{"formula": "tetragonal AgCu2PS4", "sg": "I-42m, no. 121", "case": "point defect Cd_Cu, 1 in 8", "xc": "DFT-r2SCAN", "lattice constant a [Å]": 5.558, "cell parameter along the c axis [Å]": 9.860, "avg. dopant–NN distance (4 neighbors) [Å]": 2.527, "relative change in volume per atom [%]": 3.338}